LAK predicts that SrAsO3 (C2/m, monoclinic) (remark: doubtful) has a CBM effective mass of 0.28 m_e.

PBEsol predicts that ZnMgSe2 (Pna2_1, orthorhombic) has a CBM effective mass of 0.15 m_e.

MS-PBEl predicts that BiMg2Ba2AsH2 (P2_1/m, monoclinic) (remark: doubtful) has a CBM effective mass of 0.52 m_e.

r2SCAN predicts that Ba3Be3As2PH3 (R3) has a CBM effective mass of 0.81 m_e.